Calculated properties

gaseous TaCl2Br, name: bromodichlorotantalum | r²SCAN-D4//ωB97X-D3(BJ) (remark: not checked against measurements; a ground state's spin is unsure) | ionisation energy (vertical) 7.56 eV | adiabatic ionization energy (AIE) 7.29 eV | vertical electron affinity EA_v 1.29 eV | adiabatic electron affinity E_ea 1.47 eV
gaseous SnCl3(SMe), name: trichloro(methanethiolato)tin | ωB97M-V//ωB97X-D3(BJ) (remark: not checked against measurements) | ionisation energy (vertical) 9.85 eV | adiabatic ionization energy (AIE) 9.36 eV | vertical electron affinity EA_v 0.82 eV | adiabatic electron affinity E_ea 2.11 eV | anion VDE 3.44 eV
gaseous RhCp(PMe3), name: (cyclopentadienyl)(trimethylphosphine)rhodium | ωB97M-V//ωB97X-D3(BJ) (remark: not checked against measurements; a ground state's spin is unsure) | ionisation energy (vertical) 5.98 eV | adiabatic ionization energy (AIE) 5.67 eV | vertical electron affinity EA_v 0.38 eV | adiabatic electron affinity E_ea 0.70 eV
gaseous Zn(NHMe), name: (methylamido)zinc | B2GP-PLYP-D3(BJ)//ωB97X-D3(BJ) (remark: not checked against measurements) | ionisation energy (vertical) 7.91 eV | vertical electron affinity EA_v 1.06 eV | adiabatic electron affinity E_ea 1.20 eV | anion VDE 1.38 eV